## TiPtSe4 (P2/m), P = 2 GPa
rev-vdW-DF2 results
computed bandgap energy: 0.00 eV

## Ti2NbMoS8 (C2/m), +1% biaxial strain in the (100) plane
GFN1-xTB (tight binding) results
N(E) within ~0.4 eV of EF: 0.939 states/eV per atom

## Si3Ge2Sn (P3m1), -0.5% biaxial strain in the (0001) plane
B3LYP results
computed smallest direct gap: 1.499 eV

## Ti4S2Se3Te3 (P3m1)
LDA results
remark: doubtful: it includes the strain energy of another functional's geometry
formation energy per atom: -0.90 eV/atom

## GaAl4BN6 (P3m1)
AM05 results
average volume per atom: 9.9 Å³ per atom

## Ti2P3I3 (Pm), with the lattice vectors of Hf2P3I3
HSE06 results
computed bandgap energy: 0.00 eV

## Si3C5 (P-43m)
PBE results
average volume per atom: 9.3 Å³ per atom

## ordered In0.5Ga0.5N (P3m1)
PBEsol results
lattice parameter a: 3.354 Å
c-axis length: 11.00 Å
crystallographic density Dx: 6.586 g/cc
mean nearest-neighbour (NN) spacing: 2.010 Å
smallest first-neighbour distance of gallium: 1.924 Å
first-shell Ga bond distance (max.): 2.023 Å

## Rb3NiO3 (P21/c)
PBE+U results
lattice parameter a: 6.826 Å
b: 11.53 Å
c-axis length: 7.501 Å
∠(a, c) of the conventional cell: 103.1 degrees

## Ta2As3P (Cm)
WC results
computed bandgap energy: 0.00 eV

## W2MoSnS8 (P-6m2)
GFN1-xTB (tight binding) results
remark: doubtful: it relaxed to a cell whose proportions differ from the given one's by over 8%
elastic stiffness coefficient c33: 98.37 GPa
elastic stiffness coefficient c44: 4.75 GPa

## Sn3P4 (P63/m)
PBE results
average volume per atom: 30.2 Å³ per atom

## PtNiGe (Amm2)
MACE-MPA-0 (machine-learned potential) results
formation energy per atom: -0.34 eV/atom

## TaTiGe2Si2 (F222)
PBE results
lowest ω_opt(Γ) (< 0 if imaginary): 119.9 cm^-1

## ScIn2GaN4 (P3m1), (0001) in-plane biaxial strain of +2.4%
WC results
reciprocal of the direction-averaged inverse hole effective mass: 0.383 mₑ

## Mg3CdZn4S8 (Pm)
PBE results
electron effective mass: 0.20 mₑ